Simulation summary

We ran DFT (r2SCAN) on a neutral S vacancy (site 2 of 2) in a sheet of ZrS2Br2 (30-atom cell) (remark: doubtful) and found that its IP is 6.41 eV.
When the (010) surface of Rb2HOCl (P21/m) (4.4 Å film) is calculated with DFT (PBEsol), the IP is 4.60 eV.
When the (100) surface of K2MnI5 (I4mm) (8.3 Å film) is calculated with vdW-DF, the IP is 5.81 eV.
When a (010) slab of MgCdZnTe3 (#44) (11.2 Å thick film) is calculated with DFT (PBEsol), the IP is 5.37 eV.